Simulation summary

compound  symmetry  case  theory  remark  result
Pb2CdSeTe2  P3m1  at 3 GPa  DFT-LDA  -  elastic stiffness coefficient c44 38.56 GPa; Poisson's ratio ν_H in the Hill approximation 0.339; polycrystalline longitudinal sound velocity 3.429 km s⁻¹; polycrystalline transverse sound velocity 1.691 km s⁻¹; θ_D from elastic constants 187.6 K
Ni₅Zn₂Al₃  No. 123  -  PET-OMat-S (machine-learned potential)  -  elastic stiffness coefficient c44 112.0 GPa
Sc₂CuO₄  No. 160  -  SevenNet-l3i5 (machine-learned potential)  doubtful: it relaxed to a cell whose proportions differ from the given one's by over 8%  elastic stiffness coefficient c44 41.38 GPa; Poisson's ratio ν_H in the Hill approximation 0.377; polycrystalline longitudinal sound velocity 7.093 km s⁻¹; polycrystalline transverse sound velocity 3.155 km s⁻¹; θ_D from elastic constants 456.9 K
KCu₃O₂  No. 166  -  MACE-MPA-0 (machine-learned potential)  -  elastic stiffness coefficient c44 1.81 GPa; Poisson's ratio ν_H in the Hill approximation 0.447; polycrystalline longitudinal sound velocity 3.209 km s⁻¹; polycrystalline transverse sound velocity 0.997 km s⁻¹; θ_D from elastic constants 130.3 K